crystal & symmetry & case & method & remark & result \\
\hline
hexagonal MoSi$_2$N$_4$ & P6$_3$/mmc, #194 & - & r²SCAN+rVV10 & - & V/N 10.2 Å^3/atom \\
KCuS & Pnma & - & DFT-HSE06 & - & theoretical band gap 2.97 eV \\
cubic ZrThBa$_2$O$_6$ & Fm$\bar{3}$m, #225 & - & DFT-HSE06 & - & theoretical band gap 5.22 eV \\
Cu with 0.15% Y, 160 nm grains and Σ5(310) boundaries & - & - & PBE with saddles & - & solute retained in the grain interiors 0.078 at%; energy change on segregation -2.04 eV; base-10 logarithm of the lifetime in hours 4.47 \\
orthorhombic TlPd$_2$Y$_5$ & Cmcm, #63 & - & DFT-r2SCAN & - & V/N 26.2 Å^3/atom \\
rhombohedral Cu$_8$ScBa & R$\bar{3}$m, #166 & no spin & DFT-r2SCAN & - & V/N 17.6 Å^3/atom \\
⅓ H + ⅓ I + ⅓ OH on Si(111) at −2% strain & - & - & DFT-PBEsol & - & grafting energy -0.436 eV per site \\
rhombohedral PdLi$_6$K$_2$ & R$\bar{3}$m, #166 & - & DFT-r2SCAN & - & density 1.42 g/cm³; formation energy with respect to competing phases 59 meV per atom; atomization energy per atom 1.76 eV atom⁻¹; density of states at the Fermi level 0.35 per eV per atom \\
Co2HfGa & Fm-3m & - & DFT-r2SCAN & - & V/N 13.6 Å^3/atom \\
Cd2SiO4 & Fddd & - & DFT-r2SCAN & - & density 6.01 g/cm³; formation energy with respect to competing phases -13 meV per atom; atomization energy per atom 4.67 eV atom⁻¹ \\
cubic SnTiPt$_2$ & Fm$\bar{3}$m, #225 & (110) facet & r²SCAN+rVV10 & perhaps lowered by a distortion & E$_{surf}$ 1.29 J m-2 \\
Y7S8 & Fm-3m & (100) surface & r²SCAN+rVV10 & - & E$_{surf}$ 0.83 J m-2 \\